First-principles data

When the reaction O-[C3H9Si]* + RuCp2 → O-Ru(C5H5)* + [C3H9Si]C5H5 (RuCp2 = bis(cyclopentadienyl)ruthenium) at a full inhibitor layer of (dimethylamino)trimethylsilane (bound by SiMe3(NMe2) + H* → SiC3H9* + C2H7N; 2.8 per nm²), less one molecule per cell, on amorphous SiO2 with 4.1 OH per nm² (1.45 nm² cell) is calculated with optB88-vdW//r2SCAN+rVV10 (remark: not checked against measurements; one patch of a glass that a learned potential made; the slab has a lower form), the E(adsorbed products) − E(separated reactants) is 1.82 eV and the reaction energy including product desorption, relative to the separated reactants is 3.11 eV.